1. Zn(acac)2 adsorbed on α-cristobalite SiO2(101) with 4.9 single silanols per nm², coverage 0.61 per nm², intact: r2SCAN+rVV10 d_min(H···O) for O-H···O hydrogen bonds donated by the surface 1.65 Å, largest Δr(C–O) upon adsorption 0.022 Å, largest Δr(Zn–O) upon adsorption 0.017 Å, largest change in C-C bond length on adsorption -0.011 Å